crystal	symmetry	case	measured	functional	remark	result
boron and lutetium co-doped AlN, hexagonal BN-like polymorph with planarity enforced, 8.33% and 8.33% of cation sites respectively	-	zero stress, one Al40B4Lu4N48 special quasirandom structure (SQS)	-	DFT (LDA)	not checked against measurements	lattice constant a 3.278 angstrom; unit-cell dimension along the c axis 4.215 angstrom
wurtzite AlN with Zn on 8.33% of the cation sites and Ti on 8.33% of the cation sites	-	(0001) film at 0% biaxial strain, one quasi-random Al40Zn4Ti4N48 cell	-	DFT (LDA)	not checked against measurements	piezoelectrically stiffened longitudinal sound velocity along the c axis 9.82 km s⁻¹
gaseous AlMe2F	-	name: fluorodimethylaluminium	-	binary-encounter-Bethe (BEB) theory on Hartree-Fock orbitals with an ωB97M-V threshold	not checked against measurements	peak electron-impact TICS 9.39 Å²; energy of the electron-impact ionisation cross-section maximum 77 eV
amorphous indium gallium zinc oxide with an atomic ratio of In:Ga:Zn = 1:2:1	-	In atom (bonded to 6 O; 3.52 Å from the defect) at an O vacancy holding one H (charge -1; as H on metal; the missing O was bonded to 1 In, 1 Ga and 1 Zn; nearest metals In at 2.0 Å, Zn at 2.1 Å, Ga at 2.6 Å, Ga at 3.2 Å and Zn at 3.5 Å)	-	DFT-r2SCAN	not checked against measurements; a learned potential made the glass; metals trap two of the electrons, and in HSE06 such forms are almost never as stable as charge +1; includes a lasting rearrangement of the glass; without the cell's charged background, about 0.2 eV higher per unit of positive charge; with the core hole its sign may differ	initial-state In 1s core-level binding energy shift relative to the In average in the defect-free film 0.17 eV; initial-state In 1s core-level shift (CLS) from the same atom's binding energy in the pristine structure -0.06 eV
single Au adatom at an A-type step on Au(111)	-	-	-	RPBE	the same calculation in r2SCAN+rVV10 missed its lab check on barriers	diffusion barrier for hops on the terrace above the step 0.116 eV; migration barrier along the step bottom, by hopping 0.414 eV; downhill hopping barrier across the step, from the upper edge 0.207 eV; E_ES (hopping), descent saddle relative to terrace saddle -0.100 eV; step-down diffusion barrier via atomic exchange, relative to the upper-edge site 0.228 eV; E_ES (exchange), descent saddle relative to terrace saddle -0.079 eV
porous OSG (SiCOH) with CH3/Si = 2/3 (Si27C18O45H54 cell)	-	reaction Si-CH3 + H2O → Si-OH + CH4 of one molecule with one Si-CH3 bond, in the product state for a single 1.84 Å bond selected for its low transition-state energy, attacked Si coordinated by 3 O and 1 C, leaving C by 3 H and 1 Si at 110°, 111° and 111° to that bond	-	r²SCAN+rVV10	the glass is a bond-switching model	distance of the molecule's oxygen atom from the attacked silicon atom 1.62 angstrom
F⁻ formation from gaseous ZrF4(PH3) by electron-induced ion-pair dissociation, leaving ZrF3(PH3)⁺	-	-	-	PBE0-D3(BJ)//ωB97X-D3(BJ)	not checked against measurements	thermodynamic threshold energy at 0 K 9.51 eV
magnesium-doped ZrO2, monoclinic P21/c polymorph, 3.12% cation-site substitution, 1.56% of O sites vacant as compensation	-	lattice-matched to the polar phase's (111) plane under -1% biaxial strain, own minimum-energy orientation, cation disorder from a single Zr31MgO63 SQS	-	r²SCAN+rVV10	the monoclinic phase is strongly distorted	average transverse effective charge Z*_T of Mg 2.28 e; average transverse effective charge Z*_T of Zr 5.30 e; average transverse effective charge Z*_T of O -2.65 e
theta-Al2O3	-	interstitial H atom, lowest-energy state along the hop path	-	DFT-PBEsol	not checked against measurements	relaxation volume in charge state -1 with the Fermi level at the valence band maximum 5.9 Å^3; relaxation volume at charge -1, Fermi level at the bottom of the conduction band -1.3 Å^3
gaseous ClO3	-	name: chlorine trioxide	-	binary-encounter-Bethe (BEB) theory on Hartree-Fock orbitals with an ωB97M-V threshold	not checked against measurements	total EI cross section (15 eV) 0.111 Å²; total EI cross section (20 eV) 0.834 Å²; total EI cross section (30 eV) 2.59 Å²; total EI cross section (50 eV) 4.61 Å²; total EI cross section (70 eV) 5.46 Å²; total EI cross section (100 eV) 5.80 Å²
gas-phase reaction InMe2(Me-amd) → InMe(Me-amd) + Me	-	Me-amd: N,N'-dimethylacetamidinato	-	a collision-limit estimate on r²SCAN-D4//PBE0-D3(BJ)	not checked against measurements	log₁₀ of the upper-bound high-pressure-limit rate coefficient in s⁻¹ at 200 °C -8.6; log₁₀ of the upper-bound high-pressure-limit rate coefficient in s⁻¹ at 300 °C -3.9; log₁₀ of the upper-bound high-pressure-limit rate coefficient in s⁻¹ at 400 °C -0.5
reaction WH2Cl3(g) + e⁻ → WH2Cl2(g) + Cl⁻(g)	-	-	-	ωB97M-V//ωB97X-D3(BJ)	not checked against measurements; a structure keeps a stray imaginary mode	thermodynamic threshold energy at 0 K -0.10 eV
Al	Fm-3m, No. 225	[221] tensile deformation with full transverse and shear relaxation	-	RPBE	the same calculation in r2SCAN missed its lab check	ideal tensile strength σ_ideal at the first Cauchy stress maximum 5.21 GPa
the gas-phase dissociation SiF3(NMe2)⁺ → SiF2(NMe2) + F⁺	-	-	-	ωB97M-V//ωB97X-D3(BJ)	not checked against measurements	fragmentation energy at 0 K 15.48 eV
gaseous InCl2(PH3)	-	name: dichloro(phosphine)indium	-	binary-encounter-Bethe (BEB) theory on Hartree-Fock orbitals with an ωB97M-V threshold	not checked against measurements	total EI cross section (10 eV) 0.273 Å²; total EI cross section (12 eV) 0.697 Å²; total EI cross section (15 eV) 2.75 Å²; total EI cross section (20 eV) 6.35 Å²; total EI cross section (30 eV) 10.8 Å²; total EI cross section (50 eV) 14.3 Å²
ZnO	-	P at the O position	ZnO (P63mc): defect level above the valence band 0.13 eV (for P, acceptor, O site), defect level above the valence band 123 meV (for P, acceptor, photoluminescence)	DFT-HSE06	the host's gap may be too narrow; not checked against measurements	acceptor ionization energy (-/0) 1.74 eV; transition level ε(-/0) measured down from the CBM 0.81 eV
gas-phase dissociative ionization e⁻ + GeMe3(OSiMe3) → GeMe2(OSiMe3) + CH3⁺ + 2 e⁻	-	-	-	ωB97M-V//ωB97X-D3(BJ)	not checked against measurements	thermodynamic threshold energy at 0 K 13.18 eV
Mo(110) with 3.6 F/nm² on the terrace	-	etch step *MoO2 + *F → MoO2F(g) (the Mo is an adatom, and takes F from the terrace), 1.12 nm² supercell	-	rev-vdW-DF2//r²SCAN+rVV10	not checked against measurements; the open-shell product is less sure	reaction energy to the separated products 5.18 eV; E_des of the gaseous product 4.41 eV; desorption energy of the gaseous product from its lowest adsorbed form found 5.06 eV
the reaction Rh(Me-amd)(CO)2* → Rh(CH3NC(CH2)NCH3)(CO)2* + H* on Si-terminated MnP-type RhSi(011) (axes b < a < c)	-	Me-amd: N,N'-dimethylacetamidinate	-	rev-vdW-DF2	-	C–H distance in the transition state, breaking bond 1.67 angstrom; magnitude of the TS imaginary frequency with the slab atoms held fixed 747 1/cm; q_ads(TS), net Bader charge -1.36 e; zero-point vibrational energy correction to the forward reaction barrier -0.15 eV
Al8Mo3	C2/m, No. 12	Al-Mo divacancy, angle between the a and c axes of 101°	-	r²SCAN + transition-state theory with r²SCAN vibrations	this method missed its lab check on diffusion in compounds; a lower path may exist; uses lower magnetic states in which it wasn't relaxed	log10 of the defect diffusion coefficient along the c axis in cm²/s at 300 °C -32.8
amorphous SiO2 with 4.1 OH per 100 Å² of surface	-	tetrakis(dimethylamido)hafnium adsorbed on a full inhibitor layer of tris(dimethylamino)(methyl)silane (bound by SiMe(NMe2)3 + H* → SiC5H15N2* + C2H7N; 1.4 per nm²), surface cell area 1.45 nm²	-	transition-state theory on optB88-vdW//r²SCAN+rVV10	not checked against measurements; one patch of a glass that a learned potential made; the slab has a lower form; with estimated vibrations	Arrhenius activation energy of molecular desorption at 250 °C 1.12 eV; 150 °C rate constant for desorption as the intact molecule, as log10(k/s⁻¹) 5.8; 250 °C rate constant for desorption as the intact molecule, as log10(k/s⁻¹) 8.3; 350 °C rate constant for desorption as the intact molecule, as log10(k/s⁻¹) 10.0
adsorbed SiH2Cl2 on a bare α-MoO3 (010) surface	-	intact molecule, surface coverage 0.77 nm^-2	-	rev-vdW-DF2//r²SCAN+rVV10	not checked against measurements; at best metastable, as a reacted form is lower in r2SCAN+rVV10	E_ad (negative values indicate attraction to the surface) -0.24 eV
gas-phase dissociative electron attachment e⁻ + Ni(CO)2(CNMe) → Ni(CO)2 + CNMe⁻ (as loosely held pieces)	-	CNMe: methyl isocyanide	-	B2GP-PLYP-D3(BJ)//ωB97X-D3(BJ)	not checked against measurements	thermodynamic threshold energy at 0 K 2.11 eV
Si(100)-(2×1), with one H on each dimer atom	-	band of the Si-H stretch of SiH bonded to three Si (one mode per cell) at the reacting site before the step Si-H* + BCl3 → Si-BCl2* + HCl, 1.2 nm² cell	-	DFT-PBEsol	not checked against measurements	per-cell infrared absorption intensity for light polarized normal to the surface 13 km/mol
rock salt Al0.83Sc0.17N with Gd on 12.5% of the cation sites	-	stress-free, one quasi-random Al34Sc8Gd6N48 cell	-	r²SCAN+rVV10	-	CN_eff(N) 5.2; mean bond distance of N to its bonded neighbours 2.086 angstrom
the reaction Co(tmeda)Cl2(g) + 3/2 Si2H6(g) → CoSi2(s) + tmeda(g) + SiCl2(g) + 9/2 H2(g)	-	tmeda: tetramethylethylenediamine	-	ωB97M-V with measured sublimation enthalpies and rev-vdW-DF2's formation energy of the solid	this method missed its lab check	heat of reaction at 298 K (ΔH) -0.82 eV
Al(CH3)2ClI* → Al(CH3)2I* + Cl* on Al/Sc-terminated Al3Sc(111)	-	-	-	RPBE//rev-vdW-DF2	-	intrinsic activation energy of the surface step, from the adsorbed reactant 0.38 eV
polar orthorhombic ZrO2	-	interstitial N atom	-	r²SCAN with HSE06 band edges	a lower state may be missing; the host's gap may be too narrow	transition level ε(3-/-) measured from the VBM 3.45 eV; transition level ε(3-/-) measured down from the CBM 2.05 eV
As replacing Si at the (101) twin boundary in C54-phase TiSi2	-	one solute per 0.80 nm² of boundary, lattice parameters ordered a < b < c	-	DFT-PBEsol	not checked against measurements	minimum segregation energy over all sites, relative to a substitutional site in bulk TiSi2 (negative if bound) 0.17 eV
low-k organosilicate glass (SiCOH) with a 1:3 CH3:Si ratio (Si30C10O55H30 supercell)	-	one CH4 molecule	-	PBE0-D3(BJ) on r²SCAN+rVV10 geometries	not checked against measurements; the glass is a bond-switching model; in some cells a lower path may be missing	activation energy for permeation, from the gas phase to the top of the easiest path through the glass (median of 5 cells) 0.57 eV; activation energy for diffusion, from the most stable site to the top of the easiest path through the glass (median of 5 cells) 0.92 eV
gaseous BF2Cl	-	name: chlorodifluoroborane	-	binary-encounter-Bethe (BEB) theory on Hartree-Fock orbitals with an ωB97M-V threshold	not checked against measurements	total EI cross section (200 eV) 5.15 Å²; total EI cross section (500 eV) 3.26 Å²; total EI cross section (1000 eV) 2.04 Å²
single Zr adatom on free-standing monolayer h-BN containing a B monovacancy with its 3 edge atoms substituted by O	-	-	-	RPBE on r²SCAN+rVV10 geometries	not checked against measurements; the highest hop lies on one face, not in the crossing; assumes that the spin changes freely	barrier to cross the sheet from its most stable binding site 1.71 eV